Computed values

crystal	symmetry	system	method	remark	result
Na₂Li₂ZrS₄	C2/m	-	DFT-HSE06	-	ΔHf -1.52 eV/atom
W₂MoCo₃(110)	Pmm2	6.4 Å film	SOGGA	-	N(E) within ~0.2 eV of EF 1.307 states/eV per atom
MgMn₂Rh₃	P4/mmm	neutral vacant Rh site (VRh) (14-fold site), 24-atom cell	optB88-vdW	-	N(E) within ~0.4 eV of EF 0.942 states/eV per atom; spin polarization near EF 45.95 %; total magnetic moment per cell 31.75 Bohr magnetons; largest local spin magnetic moment μ_spin 3.456 Bohr magnetons
Cs₂SbOF₅	I4mm	-	DFT-PBEsol	-	Voigt–Reuss–Hill shear modulus 5.28 GPa; isotropic Young's modulus in the Voigt–Reuss–Hill (VRH) scheme 14.05 GPa; elastic stiffness constant C11 21.14 GPa; elastic stiffness constant C12 10.94 GPa; elastic stiffness constant C13 10.16 GPa
Ta₅Nb₂MoC₈	C2/m	Ti-for-Ta substitution (TiTa) (site 1 of 4), 1 in 10	r²SCAN+D3(BJ)	-	N(E) within ~0.4 eV of EF 0.315 states/eV per atom
TiAl₅	C2/m	-	EAM (force field)	-	volume per atom 16.6 Å3/atom
ordered In₀.₆Ga₀.₄As₀.₄Sb₀.₆(100)	I-4m2	8.7 Å film	optB88-vdW	doubtful: it includes the strain energy of another functional's geometry	γ_surf 0.50 J/m²
ordered W₀.₅Mo₀.₅S₀.₅Se₁.₅	P2₁/m	neutral W on the Mo site (WMo), 24-atom cell	HSE06+D3(BJ)	-	calculated largest spacing between adjacent energy levels near the Fermi level 1.386 eV; calculated gap between the highest occupied and lowest unoccupied levels 1.386 eV
ZrCuAl₂	C2/m	Nb-for-Zr substitution (NbZr) (16-fold site), 1 in 9	DFT-PBEsol	-	N(E) within ~0.4 eV of EF 0.306 states/eV per atom
ordered Sc₂Si₁.₅Ge₀.₅O₇	R-3m	-	DFT-HSE06	-	E_onset (α = 10 μm⁻¹) 6.426 eV; 589 nm reflectivity 10.50 %; refractive index at 589 nm 1.959; extinction coefficient at 589 nm 0.000; refractive index at 193 nm 2.555; extinction coefficient at 193 nm 0.149
Y₂NBi(100)	P4/nmm	4.5 Å film	r²SCAN+rVV10	-	calculated bandgap energy 1.02 eV
Zr₂TaSi₂(100)	P4/mbm	13.7 Å film	TM	doubtful: it includes the strain energy of another functional's geometry	γ_surf 2.98 J/m²
ordered Ga₀.₂Al₀.₈As₀.₈Sb₀.₂	I-4m2	-	SCAN+rVV10	-	harmonic mean of the directional hole effective masses 0.219 m0
PtPd3Ga4	R3	Au substituting for Pd, 1 in 12	DFT-r2SCAN	-	substitutional energy 0.88 eV
ordered Mg₀.₅Cd₀.₅S₀.₅Te₀.₅	Pmm2	neutral vacant S site (VS), 32-atom cell	DFT-r2SCAN	-	calculated largest spacing between adjacent energy levels near the Fermi level 1.792 eV; calculated gap between the highest occupied and lowest unoccupied levels 1.792 eV
NbW₂Mo₃	Cmmm	-	DFT-PBEsol	-	N(E) within ~0.4 eV of EF 0.491 states/eV per atom